DFT results

| Crystal | Symmetry | Case | Method | Remark | Trap level Et − Ev (4+/2+) [eV] | Trap depth Ec − Et (4+/2+) [eV] | Trap level Et − Ev (2+/+) [eV] | Trap depth Ec − Et (2+/+) [eV] | Trap level Et − Ev (+/0) [eV] | Trap depth Ec − Et (+/0) [eV] |
|---|---|---|---|---|---|---|---|---|---|---|
| MgO | Fm-3m | interstitial Pt | HSE06 | further charges may be stable | 0.56 | 5.98 | 2.49 | 4.05 | 2.71 | 3.83 |